First-principles data

| Crystal | Case | Functional | Remark | Maxwellian EII rate coefficient at kT_e = 2 eV [m³/s] | Maxwellian EII rate coefficient at kT_e = 3 eV [m³/s] | Maxwellian EII rate coefficient at kT_e = 5 eV [m³/s] | Maxwellian EII rate coefficient at kT_e = 10 eV [m³/s] |
|---|---|---|---|---|---|---|---|
| gaseous Zn(OH)(acac) | name: (acetylacetonato)(hydroxo)zinc | binary-encounter-Bethe (BEB) theory on G0W0 levels//ωB97X-D3(BJ) | not checked against measurements | 3.8e-16 | 3.1e-15 | 2.1e-14 | 1.2e-13 |
| gaseous La(OEt)3 | name: triethoxolanthanum | binary-encounter-Bethe (BEB) theory on Hartree-Fock orbitals with an ωB97M-V threshold | not checked against measurements | 6.1e-16 | 4.9e-15 | 3.2e-14 | 1.7e-13 |